{"compound": "CaMoO3", "space_group": "No. 62", "method": "r²SCAN+DMFT at 600 K", "relative contribution of one type of magnetic ion to the states at the poorer band edge (DMFT) [%]": 0.00}